formula & space group & functional & relative spectral weight of the magnetic ions at the poorer edge of that gap [%] \\
\hline
wurtzite cobalt(II) oxide & - & PBEsol+DMFT at 600 K & 0.00 \\
SrNi$_4$O$_8$ & R$\bar{3}$m & r²SCAN+DMFT at 600 K & 0.00 \\